the Na-Sr-Bi compound NaSrBi (space group F-43m, #216) was studied in r2SCAN (remark: doubtful), where its directional harmonic mean hole mass ⟨1/mh*⟩⁻¹ equals 2.806 m₀.

the Ir-Pd-Au-Zn compound Ir4PdAuZn6 (space group I4/mmm, #139) (+2% uniaxial strain along [001]) was studied in r2SCAN (remark: without LO-TO splitting), where its top zone-centre optical mode equals 235 1/cm.

Al3PAs2 (space group Cmc21) was studied in r2SCAN, where its lattice parameter along the a axis equals 11.87 Å, its lattice parameter b equals 6.855 Å, its lattice parameter c equals 6.508 Å, its mass per unit volume equals 3.282 g/cc and its average nearest-neighbour interatomic distance equals 2.401 Å.

Within HSEsol, V5Co (space group P2/m) is found to have a near-Fermi-level density of states (DOS, window half-width ≈ 0.4 eV) of 0.623 states/eV per atom.

Within LDA, Sr2GeI6 (space group R-3m, #166) is found to have a directional harmonic mean hole mass ⟨1/mh*⟩⁻¹ of 1.419 m₀.

Mg2Pb3S3Se2 (space group R-3m) was studied in r2SCAN, where its calculated lowest direct bandgap equals 1.283 eV.

Within r2SCAN, Ga2AlN2P (space group Cm) is found to have an effective mass of electrons of 0.37 m₀.

Sc4Se3SCl4 (space group Fmm2, #42) (+1% biaxial strain in the (001) plane) was studied in r²SCAN+D3(BJ), where its lattice parameter along the a axis equals 7.517 Å, its lattice parameter b equals 10.67 Å, its lattice parameter c equals 14.68 Å, its mass per unit volume equals 3.332 g/cc, its average nearest-neighbour interatomic distance equals 2.558 Å and its shortest S–neighbor distance in the first coordination shell equals 2.589 Å.

Within PBEsol, the Sr-Pt-Pd-Zn compound SrPtPdZn (space group R3m, #160) (remark: without LO-TO splitting) is found to have a top zone-centre optical mode of 218 1/cm.

Within TASK, ordered W0.75Mo0.25S0.75Se1.25 (space group P3m1, #156) is found to have a calculated bandgap energy of 0.71 eV.

Within PBEsol, ordered Cd0.5Zn0.5PbBi2 (space group I-4, #82) is found to have a lowest optical phonon frequency at Γ (imaginary shown as negative) of 13.29 1/cm.

Within r2SCAN, Sc2S2Te (space group Immm) is found to have a lowest optical phonon frequency at Γ (imaginary shown as negative) of 54.81 1/cm, an average high-frequency dielectric constant of 8.695 and a zero-frequency electronic refractive index (directional average) of 2.949.

PbGe2Si5 (space group R3m, #160) was studied in SevenNet-l3i5 (machine-learned potential), where its lowest optical phonon frequency at Γ (imaginary shown as negative) equals 42.05 1/cm.

Within PBEsol, TlHgInCl6 (thallium mercury indium chloride) (space group P312, #149) is found to have a static k value of 11.5.

Within PET-OMat-S (machine-learned potential), Mo2CuRuNi2Ga2 (space group C222, #21) is found to have a formation energy per atom of -0.04 eV per atom.

Within r2SCAN, the Pt-Rh compound PtRh (space group R-3m, #166) is found to have a near-Fermi-level density of states (DOS, window half-width ≈ 0.4 eV) of 1.509 states/eV per atom and a highest Γ-point phonon frequency of the simulation cell of 225.6 1/cm.